Computed values

PET-OMat-S (machine-learned potential) predicts that Zr3CoBi in P21/m has a shear modulus (Hill average) of 38.69 GPa, a Young's modulus (Hill average) of 100.8 GPa, a Poisson's ratio (Hill average) of 0.303, a longitudinal speed of sound in a polycrystal of 4.053 km/s, a transverse speed of sound in a polycrystal of 2.156 km/s and an elastic Debye temperature of 257.5 K.

DFT (r2SCAN) predicts that monoclinic Fe2Te3O12 in P2_1/c (remark: not the ground state; without LO-TO splitting) has a highest zone-center phonon of 898 cm-1.

MACE-MPA-0 (machine-learned potential) gives AgIn6Sn in P4/mmm a shear modulus (Hill average) of 5.78 GPa, a Young's modulus (Hill average) of 16.54 GPa, an elastic constant C11 of 43.85 GPa, an elastic constant C12 of 37.47 GPa, an elastic constant C13 of 37.05 GPa and an elastic constant C33 of 44.34 GPa.

DFT (LDA) gives MnAuLi in I4mm (on the lattice of MnAuAg) a calculated band gap of 0.0 eV.

HSEsol+SOC gives tetragonal CaLaSe2 in P4/mmm (under biaxial strain of +1.5% in the (001) plane) a volume of 27 Å³/atom.

DFT (r2SCAN) predicts that monoclinic Ni8Sb2P in C2/m has a density of states within about 0.4 eV of the Fermi level of 0.582 states/eV per atom.

DFT-PBEsol predicts that orthorhombic HfTi2N2 in Immm has a volume of 12 Å³/atom.

HSE06+BSE gives CaF2 in Fm-3m (-1% uniaxial strain along [111]) a binding energy of the lowest direct exciton of 1.322 eV, an energy of the lowest bright exciton of 8.290 eV and a refractive index at 589 nm with excitons of 1.571. Experiment gives unstrained CaF2 (Fm-3m) an exciton binding energy of 1 eV (single crystal, from exciton peak to conduction band bottom, spectra accuracy about 0.6 eV, X-ray emission/quantum yield spectra). Experiment gives unstrained CaF2 (fluorite, Fm-3m) a refractive index of 1.42 (polycrystal, at 2000 nm).